{"compound": "silver aluminum selenide (AgAlSe₂)", "space_group": "P4̄m2", "system": "-1.5% biaxial strain in the (001) plane", "method": "DFT-HSE06", "absorption edge at α = 10 μm⁻¹ [eV]": 3.812, "reflectance (589 nm) [%]": 19.42, "index of refraction n for 589 nm light": 2.572, "extinction coefficient k at 589 nm": 0.087, "index of refraction n for 193 nm light": 2.345, "extinction coefficient k at 193 nm": 1.539, "experimental value": "unstrained AgAlSe2 (chalcopyrite, I-42d): refractive index = 2.47"}
{"compound": "Ge₂SnTe₄", "space_group": "C2/m", "system": "-1.6% biaxial strain in the (001) plane", "method": "DFT-PBEsol", "density of electronic states g(E) within roughly 0.2 eV on either side of the Fermi level [states/eV per atom]": 0.366, "E_strain [meV atom⁻¹]": 3.410, "mean in-plane normal stress in the tension-positive convention [GPa]": -1.128}
{"compound": "ScGaCu₂S₄", "space_group": "I4̄", "method": "DFT-r2SCAN", "remark": "doubtful", "directional harmonic mean hole mass ⟨1/m_h*⟩⁻¹ [m_0]": 2.956}
{"compound": "TaNbGe", "space_group": "I4/mmm", "method": "DFT-r2SCAN", "volume per atom [Å³/atom]": 17.3}